First-principles data

| Formula | Symmetry | Functional | Theoretical E_g^dir [eV] |
|---|---|---|---|
| monoclinic ScIn2BN4 | Pm | HSE06 hybrid DFT | 1.887 |
| monoclinic Li2H2SeO5 | P2_1 | HSE06@PBE | 6.251 |